First-principles data

1. Li3Fe3TeO8 in R-3m: r²SCAN (remark: doubtful) electronic DOS in a window of about ±0.4 eV centered on the Fermi energy 0.234 states/eV per atom, spin polarization near the Fermi level -99.99 %
2. Mn3Pd3Si2Ge in P-6: WC electronic DOS in a window of about ±0.4 eV centered on the Fermi energy 0.453 states/eV per atom, spin polarization near the Fermi level -54.25 %, largest atomic spin magnetic moment 3.175 μ_B
3. Ga2Al2N3P in Pmm2: PBEsol electronic DOS in a window of about ±0.4 eV centered on the Fermi energy 0.048 states/eV per atom
4. HfNbS4 in P-3m1: LDA electronic DOS in a window of about ±0.4 eV centered on the Fermi energy 0.349 states/eV per atom